First-principles data

HSE06 ΔSCF on r²SCAN+rVV10 geometries gives a Zn atom (in C2H5Zn; bonded to C, and to 2 O of the surface) of the adsorbed product of the step O-H* + ZnEt2 → O-ZnEt* + C2H6 on non-crystalline InGaZnO$_4$ carrying 6.9 OH per nm² of surface (coverage 0.86 per nm²) (remark: not checked against measurements; one small patch, and a learned potential made the glass; the surface is metastable, as it has a lower form; the product may have lower forms) a core-level Zn 2p3/2 binding-energy shift (relative to Zn bonded to 2 C in gaseous ZnEt2) of -1.46 eV.

r²SCAN ΔSCF on r²SCAN+rVV10 geometries predicts that a surface Zn atom (bonded to 4 O, and to O of the adsorbate; 1.1 Å below the adsorbate-free surface's top heavy atom) beside the adsorbed product of the step OH* + CF3COOH → O2CCF3* + H2O on hydroxylated wz-ZnO(0001) (5.6 μ-OH nm⁻²) (coverage 0.92 per nm²) (remark: its lab check passed, but had no case like this; the slab has an unscreened polarization field; the slab's own field lowers the top's lines by roughly 0.2 eV against the substrate's; the product may have lower forms) has a Zn 2p3/2 core-level shift with respect to the substrate line of 0.48 eV and a Zn 2p3/2 initial-state shift vs. the substrate line of 0.11 eV.